Compound	System	Functional	Remark	Result
SiI4/hydroxylated m-HfO2(-111), OH density 2.3 nm⁻² terminal and 2.3 nm⁻² bridging	adsorbed without dissociation, 0.76/nm²	ωB97M-V//r2SCAN+rVV10	not checked against measurements; partly dissociated, with a bond stretched by over 18%; at best metastable, as a reacted form is lower in r2SCAN+rVV10	energy of adsorption, negative when adsorption is favorable -1.49 eV
SiHCl3/α-quartz SiO2(0001) (bare, Si–O–Si-terminated)	adsorbed without dissociation, 0.70/nm²	r2SCAN+rVV10	not checked against measurements	energy of adsorption, negative when adsorption is favorable -0.32 eV
XeF2 adsorbed on the clean α-Al2O3(0001) surface	adsorbed without dissociation, 0.73/nm²	RPBE-D3//r2SCAN+rVV10	not checked against measurements; at best metastable, as a reacted form is lower in r2SCAN+rVV10	energy of adsorption, negative when adsorption is favorable -1.27 eV
Ru(10-15) with adsorbed H2	-	r2SCAN+rVV10//rev-vdW-DF2	the same calculation in rev-vdW-DF2 missed its lab check	Ead (negative = bound) -0.76 eV
CH3 on mono-H-terminated Si(100)-(2×1), both dimer atoms carrying one H each	adsorbed without dissociation, 0.85/nm²	rev-vdW-DF2//r2SCAN+rVV10	not checked against measurements; at best metastable, as a reacted form is lower in r2SCAN+rVV10; a bond of the surface opens	energy of adsorption, negative when adsorption is favorable -1.13 eV